First-principles data

Crystal	Symmetry	Case	Functional	Remark	Result
Hf4Fe	I4/m, No. 87	-	GGA-PBEsol	-	min. optical phonon freq. at Γ (imag. as negative) 39.39 cm^-1
TlPS3	Immm, No. 71	(110)-oriented surface, 5.1 Å thin film	HISS	-	theoretical electronic band gap 3.47 eV
C11b Cr2Al	I4/mmm, No. 139	Be at the Al position (Be_Al), 1 of 9 replaced	r²SCAN	-	unit-cell edge length a 2.926 Å; c-axis lattice parameter 8.537 Å; ⟨d⟩ from the doped site to its 14 NNs 2.678 Å; volumetric strain based on volume per atom -1.339 %
Sr2HFCl2	P-4m2	-	PBE0	-	theoretical largest spacing between adjacent energy levels near the Fermi level 6.385 eV; theoretical highest occupied to lowest unoccupied eigenvalue gap 6.385 eV
Ca2SnSe4	Cmmm, No. 65	neutral vacancy on the Se sublattice (V_Se) (4-fold site), vs. pure elements, 28 atoms/cell	GGA-PBEsol	-	E_form 1.29 eV
Y3Sc2AlN6	C2/m, No. 12	-	r²SCAN	doubtful	electron band mass 0.27 m_e
K2AgBr5	I4mm, No. 107	-	MS1	doubtful	electron band mass 0.53 m_e
Hf5Si3	P63/mcm, No. 193	vanadium at the Si position, 1 of 12 replaced	GGA-PBEsol	-	energy of substitution 3.10 eV
Ag2SnGeBr6	R3	-	GGA-PBEsol	-	unit-cell edge length a 7.156 Å; c-axis lattice parameter 19.50 Å
TaNbGe	Pnma, No. 62	(001)-oriented surface, 12.7 Å thin film	HSE	-	average DOS within approximately ±0.2 eV of the Fermi level 0.435 states/eV per atom
MgYPd2	P4/mmm, No. 123	-	HSE	-	average DOS within approximately ±0.4 eV of the Fermi level 0.337 states/eV per atom
Ba2TaN3	C2/c, No. 15	-	DD-r2SCANH	-	theoretical largest spacing between adjacent energy levels near the Fermi level 3.469 eV; theoretical highest occupied to lowest unoccupied eigenvalue gap 3.469 eV
Hf2ZrNb2S10	P3m1	Bi substituting for Nb (site 1 of 2), 1 in 6	rMS-RPBEl	-	average DOS within approximately ±0.4 eV of the Fermi level 0.339 states/eV per atom
BaAgAlGe2	I-4m2, No. 119	-	r²SCAN	-	unit-cell edge length a 4.561 Å; c-axis lattice parameter 10.88 Å; ρ 6.123 g/cm^3; avg. NN distance rNN 2.814 Å; Al–neighbour distance averaged over the 4 closest atoms 2.684 Å
SrSnF6	R-3, No. 148	In at the Sn position (In_Sn), 1 of 4 replaced	GGA-PBEsol	-	total spin moment ms of the cell 1 Bohr magnetons; largest local spin magnetic moment μ_spin 0.144 Bohr magnetons
K3BiO4	P-1	neutral O interstitial, 32-atom cell	HSE	-	maximum atomic displacement in the host lattice 1.072 Å
Ba2LaTaO6	R-3, No. 148	Zr at the Ba position (Zr_Ba), 1 of 8 replaced	RS-DDH	-	theoretical largest spacing between adjacent energy levels near the Fermi level 3.689 eV; theoretical highest occupied to lowest unoccupied eigenvalue gap 2.088 eV
YCu2Zn	Pnma, No. 62	(100)-oriented surface, 6.8 Å thin film	r²SCAN	-	theoretical electronic band gap 0.00 eV
CsHSe	R3m, No. 160	(11-20)-oriented surface, 11.2 Å thin film	GGA-PBEsol	-	surface energy γ 0.15 J m⁻²
Au2Cu	I4/mmm, No. 139	(001)-oriented surface, 22.9 Å thin film	LDA	doubtful: it includes the strain energy of another functional's geometry	surface energy γ 1.15 J m⁻²
orthorhombic silicon(IV) sulfide	Ibam, No. 72	Bi at the Si position (Bi_Si), 1 of 16 replaced	DSH	-	theoretical largest spacing between adjacent energy levels near the Fermi level 2.364 eV; theoretical highest occupied to lowest unoccupied eigenvalue gap 2.114 eV; total spin moment ms of the cell 1 Bohr magnetons; largest local spin magnetic moment μ_spin 0.311 Bohr magnetons
NiO2 (nickel(IV) oxide)	P63mc, No. 186	freestanding sheet, number of layers: 2	rev-vdW-DF2	-	theoretical Eg (direct) 1.460 eV
Ta3WSeTe7	Cm, No. 8	-	r2SCAN+rVV10	-	c-axis lattice parameter 27.89 Å; ρ 8.918 g/cm^3; avg. NN distance rNN 2.751 Å; Se–neighbour distance averaged over the 3 closest atoms 2.600 Å
Zr4CuGa	P4/mcc, No. 124	(101)-oriented surface, 6.1 Å thin film	r2SCAN+rVV10	-	average DOS within approximately ±0.2 eV of the Fermi level 1.184 states/eV per atom
SrRhAs	P213	(001) surface, 9.7 Å film	HSE	-	theoretical electronic band gap 0.00 eV
Fr3FeF6	Fm-3m	-	r²SCAN	-	magnetic moment per atom 0.50 μB/atom
Ba5Bi2O2	C2/m, No. 12	(010)-oriented surface, 5.5 Å thin film	N12	doubtful: it includes the strain energy of another functional's geometry	surface energy γ 0.31 J m⁻²
MgCu6Zn6	P6/mmm, No. 191	(10-11)-oriented surface, 11.4 Å thin film	r²SCAN	-	surface energy γ 1.38 J m⁻²
Nb5Ge3	P63/mcm, No. 193	neutral interstitial Ge (Ge_i), cell size N_atoms = 32	r²SCAN	-	average DOS within approximately ±0.4 eV of the Fermi level 0.562 states/eV per atom
VFe6Ga	P4/mmm	Al substituting for Ga, 1 in 4	r²SCAN	doubtful	unit-cell edge length a 4.052 Å; c-axis lattice parameter 5.902 Å; ⟨d⟩ from the doped site to its 8 NNs 2.527 Å; volumetric strain based on volume per atom -0.122 %
PtAuSn4	P4/mmm, No. 123	(101)-oriented surface, 15.2 Å thin film	GGA-PBEsol	-	theoretical electronic band gap 0.00 eV
Hf2CSb	R-3m, No. 166	(11-20)-oriented surface, 8.5 Å thin film	GGA-PBEsol	-	work function Φ 4.11 eV